Computed values

crystal & space group & method & remark & result \\
\hline
Mg4SSe2Te & R3m & r²SCAN & - & hole effective mass mh* harmonically averaged over directions 0.517 m_0 \\
Ca3PbTe2Br4 & Pm & TASK & - & hole effective mass mh* harmonically averaged over directions 0.839 m_0 \\
Mg3BiI3 & Pm & DFT-LDA & - & hole effective mass mh* harmonically averaged over directions 0.291 m_0 \\
PbHg4Se4Te & I-4m2 & r²SCAN & doubtful: the gap is so narrow that the bands may be inverted & hole effective mass mh* harmonically averaged over directions 0.114 m_0 \\
PbZnSe2 & R3m & DFT-LDA & - & hole effective mass mh* harmonically averaged over directions 0.617 m_0; polycrystalline shear modulus in the Voigt-Reuss-Hill approximation 17.75 GPa; VRH Young's modulus 47.36 GPa; elastic constant C11 77.15 GPa; elastic constant C12 36.89 GPa \\
TlKHgTe & F-43m & r²SCAN & - & hole effective mass mh* harmonically averaged over directions 1.059 m_0 \\
LuScO2S & P4mm & TASK & doubtful & hole effective mass mh* harmonically averaged over directions 1.028 m_0 \\
SrB2S4 & Cccm & TASK & doubtful & hole effective mass mh* harmonically averaged over directions 0.763 m_0 \\